Calculated properties

AlCO4 [P-1, triclinic]
functional: r²SCAN+rVV10
magnetization M: 0.0 μB/atom

Ca2SiO4 [Fd-3m]
functional: DD-RSH-CAM
theoretical VBM–CBM gap: 6.0 eV

Pt2CrO7 [Pm, monoclinic]
functional: r²SCAN+rVV10
volumetric mass density: 8.48 g/cc
decomposition energy ΔE_d (compound minus competing phases): 56 meV per atom
atomisation energy per atom: 4.62 eV/atom
total density of states (TDOS) at E_F: 0.13 per eV per atom

CaAlGe3 [P-3m1, trigonal]
functional: r²SCAN
cell volume per atom: 22 A^3/atom

MgGeO3 [C2/m, monoclinic]
functional: r²SCAN
magnetization M: 0.0 μB/atom

YFe2AlC [Cmcm, orthorhombic], spin polarization neglected
functional: r²SCAN
formation energy per atom: -0.1 eV/atom

Ra2Sb [I4/mmm]
functional: r²SCAN+rVV10
cell volume per atom: 47 A^3/atom

FeTaO4(021) [Cm, monoclinic]
functional: r²SCAN
surface formation energy: 0.8 J/m^2

Ba3In4O9 [R32, rhombohedral]
functional: DD-r²SCANH with spin-orbit coupling
DD-r2SCANH minimum direct gap minus fundamental gap: 0.00 eV

ordered AuGe0.5Si0.5P [P1, triclinic]
functional: r²SCAN+rVV10
formation energy per atom: -0.2 eV/atom

Mo2CoNiPt3 [Pmmn, orthorhombic]
functional: r²SCAN
volumetric mass density: 15.21 g/cc
decomposition energy ΔE_d (compound minus competing phases): 81 meV per atom
atomisation energy per atom: 5.57 eV/atom
total density of states (TDOS) at E_F: 0.80 per eV per atom

Ba4Mn2TaSbO11F [Cm, monoclinic]
functional: r²SCAN
max. atomic moment: 3.89 μ_B
saturation magnetization: 0.00 T
energetic preference for ferromagnetism over the lowest-lying alternative ordering: -13 meV per magnetic atom